{"formula": "Bi1 Ge1 Sc1 Te4", "case": "sheet, +0.5% biaxial strain in its plane", "xc": "LDA", "orientationally averaged effective hole mass (harmonic average) [m_e]": 0.471}